compound; system; theory; remark; standard Gibbs energy change at 25 °C [kJ/mol]
the aqueous conversion of [Ce(SO4)(H2O)7]²⁺ (tricapped trigonal prismatic, singlet, ligand bound by 2 sulfuryl O) to [Ce(SO4)(H2O)6]²⁺ (dodecahedral, singlet, ligand bound by 2 sulfuryl O); "balanced by liquid water; ligand, in any protonation state: sulfate"; r²SCAN-D4/SMD//B3LYP-D4 with no outer waters; not checked against measurements; 11.0
aqueous conversion of [Sn(C6H4O2)(OH)]⁻ (distorted trigonal pyramidal, singlet, ligand bound by 2 phenolic O) to [Sn(C6H5O2)(OH)2]⁻ (trigonal pyramidal, singlet, ligand bound by 1 phenolic O, protonated at phenolic O); "balanced by liquid water; ligand, in any protonation state: catecholate"; ωB97M-V/SMD//B3LYP-D4 with no outer waters; not checked against measurements; 29.1
aqueous conversion of [Zr(C2H5O2)(OH)(H2O)5]²⁺ (distorted capped octahedral, singlet, ligand bound by 1 alcohol O, protonated at alcohol O) to [Zr(C2H5O2)(OH)(H2O)6]²⁺ (dodecahedral, singlet, ligand bound by 1 alcohol O, protonated at alcohol O); "balanced by liquid water; ligand, in any protonation state: ethylene glycol"; PBE0-D3(BJ)/SMD//B3LYP-D4 with no outer waters; not checked against measurements; 14.7
aqueous conversion of [Mn(C3H3O4)(H2O)4]⁺ (octahedral, sextet, ligand bound by 2 carboxyl O, protonated at carboxyl O) to [Mn(C3H3O4)(H2O)5]⁺ (octahedral, sextet, ligand bound by 1 carboxyl O, protonated at carboxyl O); "balanced by liquid water; ligand, in any protonation state: malonate"; LC-ωPBE-D3(BJ)/SMD//B3LYP-D4 with no outer waters; not checked against measurements; 6.2
the aqueous conversion of [WO(C2H4NO2)(OH)2(H2O)] (distorted octahedral, doublet, ligand bound by 1 amine N and 1 carboxyl O) to [WO(C2H4NO2)(OH)2] (square pyramidal, doublet, ligand bound by 1 amine N and 1 carboxyl O); "balanced by liquid water; ligand, in any protonation state: glycinate"; ωB97M-V/SMD//B3LYP-D4 with no outer waters; not checked against measurements; -3.7
aqueous conversion of [Ti(C6H4O2)2(OH)(H2O)]⁻ (distorted octahedral, singlet, ligand bound by 4 phenolic O) to [Ti(C6H4O2)(C6H5O2)(OH)2(H2O)]⁻ (octahedral, singlet, ligand bound by 3 phenolic O, protonated at phenolic O); "balanced by liquid water; ligand, in any protonation state: catecholate"; ωB97M-V/SMD//B3LYP-D4 with no outer waters; not checked against measurements; 13.2
aqueous conversion of [Y(SO4)(OH)(H2O)6] (dodecahedral, singlet, ligand bound by 1 sulfuryl O) to [Y(SO4)(OH)(H2O)4] (pentagonal bipyramidal, singlet, ligand bound by 2 sulfuryl O); "balanced by liquid water; ligand, in any protonation state: sulfate"; PBE0-D3(BJ)/SMD//B3LYP-D4 with no outer waters; not checked against measurements; -3.4
aqueous conversion of [Mg(C6H4O2)(OH)(H2O)2]⁻ (trigonal bipyramidal, singlet, ligand bound by 2 phenolic O) to [Mg(C6H4O2)(OH)(H2O)]⁻ (tetrahedral, singlet, ligand bound by 2 phenolic O); "balanced by liquid water; ligand, in any protonation state: catecholate"; LC-ωPBE-D3(BJ)/SMD//B3LYP-D4 with no outer waters; not checked against measurements; 0.3
aqueous conversion of [Fe(CN)2(H2O)4]⁺ (octahedral, doublet, ligand bound by 2 C) to [Fe(CN)2(H2O)4]⁺ (octahedral, sextet, ligand bound by 2 C); ligand, in any protonation state: cyanide; ωB97M-V/SMD//B3LYP-D4 with 12 explicit outer waters and a learned potential's vibrations; "not checked against measurements; unsure by about 10 kJ/mol"; 5.0
aqueous conversion of [Mn(C2H7O7P2)(H2O)4]⁺ (octahedral, sextet, ligand bound by 2 phosphoryl O, protonated at alcohol O and phosphoryl O ×3) to [Mn(C2H7O7P2)(H2O)5]⁺ (octahedral, sextet, ligand bound by 1 phosphoryl O, protonated at alcohol O and phosphoryl O ×3); "balanced by liquid water; ligand, in any protonation state: 1-hydroxyethane-1,1-diphosphonate"; LC-ωPBE-D3(BJ)/SMD//B3LYP-D4 with no outer waters; not checked against measurements; 15.0
aqueous conversion of [Bi(NH2OH)(OH)(H2O)6]²⁺ (distorted dodecahedral, singlet, ligand bound by 1 amine N, protonated at O on N) to [Bi(NH2OH)(OH)(H2O)4]²⁺ (octahedral, singlet, ligand bound by 1 O on N, protonated at amine N); "balanced by liquid water; ligand, in any protonation state: hydroxylamine"; LC-ωPBE-D3(BJ)/SMD//B3LYP-D4 with no outer waters; not checked against measurements; -26.7
aqueous conversion of [MoO(C3H2O4)(H2O)3] (distorted octahedral, singlet, ligand bound by 2 carboxyl O) to [Mo(C3H2O4)(OH)2(H2O)2] (octahedral, triplet, ligand bound by 2 carboxyl O); "balanced by liquid water; ligand, in any protonation state: malonate"; PBE0-D3(BJ)/SMD//B3LYP-D4 with no outer waters; not checked against measurements; -13.0
aqueous conversion of [Fe(CH2N5)2(H2O)4] (octahedral, quintet, ligand bound by 2 ring N) to [Fe(CH2N5)(CH3N5)(OH)(H2O)2] (trigonal bipyramidal, quintet, ligand bound by 2 ring N, protonated at ring N); "balanced by liquid water; ligand, in any protonation state: 5-aminotetrazolate"; PBE0-D3(BJ)/SMD//B3LYP-D4 with no outer waters; not checked against measurements; 8.5
aqueous conversion of [Zr(C2H4NO2)2(OH)3]⁻ (pentagonal bipyramidal, singlet, ligand bound by 2 amine N and 2 carboxyl O) to [Zr(C2H4NO2)2(OH)3(H2O)]⁻ (dodecahedral, singlet, ligand bound by 2 amine N and 2 carboxyl O); "balanced by liquid water; ligand, in any protonation state: glycinate"; ωB97M-V/SMD//B3LYP-D4 with no outer waters; not checked against measurements; 28.3
aqueous conversion of [Au(C2H3N3)2(H2O)2]³⁺ (square planar, singlet, ligand bound by 2 ring N, protonated at ring N ×2) to [Au(C2H3N3)(C2H4N3)(OH)(H2O)]³⁺ (square planar, singlet, ligand bound by 2 ring N, protonated at ring N ×3); "balanced by liquid water; ligand, in any protonation state: 1,2,4-triazole"; LC-ωPBE-D3(BJ)/SMD//B3LYP-D4 with no outer waters; not checked against measurements; -1.1
aqueous conversion of [Co(C2H3O2)2(H2O)4]⁺ (octahedral, singlet, ligand bound by 2 carboxyl O) to [Co(C2H3O2)(C2H4O2)(OH)(H2O)3]⁺ (octahedral, quintet, ligand bound by 2 carboxyl O, protonated at carboxyl O); "balanced by liquid water; ligand, in any protonation state: acetate"; ωB97M-V/SMD//B3LYP-D4 with no outer waters; not checked against measurements; 39.5